GeMg14N12Si (space group I222)
functional: BLYP
remark: doubtful: it includes the strain energy of another functional's geometry
excess enthalpy over a mechanical mixture of Ibam Mg7SiN6 and Ibam Mg7GeN6: 2.365 meV atom⁻¹